Simulation summary

an MFM capacitor at V = 0 (film: Pca21 Hf₀.₅Zr₀.₅O₂ (001), both electrodes: TiN (111) with N termination) (8 cation planes thick, ordered alloy, rock-salt TiN strained to fit the film, abrupt single-domain model, polarization counted from cubic fluorite, with 1 O added for each outermost cation at its top interface, polarized toward the top interface, planes counted from the interface that the polarization points away from) was studied in r²SCAN+rVV10 (remark: not checked against measurements; an electrode reconstructed), where its out-of-plane polar cation-anion offset in cation plane 8 equals 0.17 Å.